First-principles data

bare W(110), SiH3(NSi2H6) adsorbed on a full inhibitor layer of (dimethylamino)trimethylsilane (bound by SiMe3(NMe2) → SiC5H14N* + ½ H2; 2.0 per nm²), 1.48 nm² cell; r2SCAN+rVV10 (remark: the inhibitors move aside, over an unknown barrier); shortest distance from the molecule's Si to the surface's W: 2.47 Å; precursor Si height above the top non-hydrogen atom of the undisturbed layer: -3.0 Å; adsorbate net charge from Bader analysis: -0.94 e
rhombohedral zinc indium gallium oxide ZnInGaO4 in R3m, #160, tin incorporated on the gallium sublattice (Sn_Ga), ordered structure, +1 charge state; HSE06 (remark: its small supercell probably lowers the symmetry); on-site force constant of Sn along the softest direction: 30.5 eV/Å²; Sn self-force constant in the principal direction of intermediate stiffness: 30.5 eV/Å²; on-site force constant of Sn along the stiffest direction: 31.5 eV/Å²